Within HSE06 on r2SCAN geometries, an O atom (bonded to 1 In and 2 Ga at 1.85 to 2.14 Å) in a-InGaZnO (In:Ga:Zn = 5:1:6) (no defects, quench #5) (remark: such values missed their lab check; a learned potential made the glass) is found to have a ¹⁷O quadrupole coupling constant (C_Q) of 4.57 MHz.

Within LAK on r2SCAN geometries, an O atom (bonded to 3 In; 3.25 Å from the defect) at interstitial H (charge -1; as a hydroxyl; nearest metals In at 2.5 Å, In at 2.6 Å, In at 2.8 Å, In at 2.9 Å and In at 3.3 Å) in amorphous oxide of In and Zn in the atomic ratio 1:2 (remark: such values missed their lab check; a learned potential made the glass; metals trap two of the electrons, and in HSE06 such forms are almost never as stable as charge +1; includes a lasting rearrangement of the glass) is found to have a ¹⁷O quadrupole coupling constant (C_Q) of 4.59 MHz.

An O atom (bonded to 2 Ga and 1 Zn; to 1 In, 2 Ga and 1 Zn without the defect; 3.89 Å from the defect) at an O vacancy holding one H (charge -1; as H on metal; the missing O was bonded to 1 In, 1 Ga and 2 Zn; nearest metals Zn at 1.9 Å, Zn at 2.0 Å, Ga at 2.2 Å, In at 2.2 Å and Ga at 3.4 Å) in a-InGaZnO (In:Ga:Zn = 1:4:1) was studied in HSE06 on r2SCAN geometries (remark: such values missed their lab check; a learned potential made the glass; metals trap two of the electrons, and in HSE06 such forms are almost never as stable as charge +1; includes a lasting rearrangement of the glass; the sign means little, as η is near 1), where its ¹⁷O quadrupole coupling constant (C_Q) equals 4.10 MHz.

An O atom (bonded to 3 Ga at 1.79 to 2.02 Å) in amorphous oxide of Ga and Zn in the atomic ratio 2:1 (no defects, quench #6) was studied in r2SCAN meta-GGA (remark: such values missed their lab check; a learned potential made the glass), where its ¹⁷O quadrupole coupling constant (C_Q) equals 5.20 MHz and its EFG asymmetry parameter η equals 0.66.

Within HSE06 on r2SCAN geometries, an O atom (bonded to 1 Ga and 2 Zn at 1.81 to 1.93 Å) in amorphous oxide of Ga and Zn in the atomic ratio 1:2 (no defects, quench #5) (remark: such values missed their lab check; a learned potential made the glass) is found to have a ¹⁷O quadrupole coupling constant (C_Q) of 4.29 MHz.

Within HSE06 on r2SCAN geometries, an O atom (bonded to 1 In and 3 Zn at 1.91 to 2.19 Å) in amorphous oxide of In and Zn in the atomic ratio 1:1 (no defects, quench #7) (remark: such values missed their lab check; a learned potential made the glass) is found to have a ¹⁷O quadrupole coupling constant (C_Q) of -2.77 MHz.

Within r2SCAN meta-GGA, an O atom (of a hydroxyl; neighbours Ga at 2.09 Å (which has 5 O), In at 2.13 Å (6 O), In at 2.48 Å (5 O); H at 0.964 Å; 0.96 Å from the defect) at interstitial H (charge -1; as a hydroxyl; nearest metals Ga at 2.3 Å, Ga at 2.4 Å, In at 2.5 Å, Ga at 2.6 Å and In at 2.9 Å) in amorphous In-Ga-Zn oxide (In:Ga:Zn = 1:2:1) (remark: such values missed their lab check; a learned potential made the glass; metals trap two of the electrons, and in HSE06 such forms are almost never as stable as charge +1; includes a lasting rearrangement of the glass) is found to have a ¹⁷O quadrupole coupling constant (C_Q) of -5.62 MHz and an EFG asymmetry parameter η of 0.76.

An O atom (neighbours Ga at 1.85 Å (which has 4 O), Ga at 1.92 Å (4 O), Ga at 1.97 Å (4 O); 1.42 Å from the defect) at an O vacancy (charge +2; the missing O was bonded to 3 Ga; nearest metals Ga at 2.0 Å, Ga at 2.2 Å, Ga at 2.2 Å, Ga at 3.1 Å and Ga at 3.6 Å) in amorphous oxide of Ga and Zn in the atomic ratio 5:1 was studied in LAK on r2SCAN geometries (remark: such values missed their lab check; a learned potential made the glass), where its ¹⁷O quadrupole coupling constant (C_Q) equals 4.95 MHz and its EFG asymmetry parameter η equals 0.76.

An O atom (bonded to 4 Zn; 2.88 Å from the defect) at an O vacancy holding two H (charge 0; as two H on metals; the missing O was bonded to 1 Ga and 3 Zn; nearest metals Ga at 1.8 Å, Zn at 2.0 Å, Zn at 2.7 Å, Zn at 2.8 Å and Zn at 3.1 Å) in amorphous Ga-Zn oxide (Ga:Zn = 1:5) was studied in HSE06 on r2SCAN geometries (remark: such values missed their lab check; a learned potential made the glass), where its ¹⁷O quadrupole coupling constant (C_Q) equals -3.01 MHz.

An O atom (bonded to 2 In and 1 Ga; 2.98 Å from the defect) at an O vacancy holding one H (charge -1; as H on metal; the missing O was bonded to 3 In and 1 Ga; nearest metals In at 1.6 Å, Ga at 1.7 Å, In at 2.4 Å, In at 2.4 Å and Ga at 3.6 Å) in amorphous oxide of In and Ga in the atomic ratio 1:1 was studied in r2SCAN meta-GGA (remark: such values missed their lab check; a learned potential made the glass; metals trap two of the electrons, and in HSE06 such forms are almost never as stable as charge +1), where its ¹⁷O quadrupole coupling constant (C_Q) equals 5.25 MHz and its EFG asymmetry parameter η equals 0.60.

An O atom (bonded to 2 In and 1 Ga; 2.77 Å from the defect) at an O vacancy (charge 0; the missing O was bonded to 1 In, 1 Ga and 2 Zn; nearest metals Ga at 1.3 Å, Zn at 1.8 Å, Zn at 1.9 Å, In at 2.4 Å and In at 3.3 Å) in a-InGaZnO (In:Ga:Zn = 2:3:1) was studied in HSE06 on r2SCAN geometries (remark: such values missed their lab check; a learned potential made the glass), where its ¹⁷O quadrupole coupling constant (C_Q) equals 5.76 MHz.

An O atom (bonded to 3 In and 1 Ga; 3.90 Å from the defect) at interstitial H (charge -1; as H on metal; nearest metals In at 1.8 Å, In at 2.0 Å, In at 3.0 Å, In at 3.4 Å and Ga at 3.5 Å) in amorphous In-Ga oxide (In:Ga = 2:1) was studied in HSE06 on r2SCAN geometries (remark: such values missed their lab check; a learned potential made the glass; usually not the lowest form at this charge; includes a lasting rearrangement of the glass), where its ¹⁷O quadrupole coupling constant (C_Q) equals -3.28 MHz.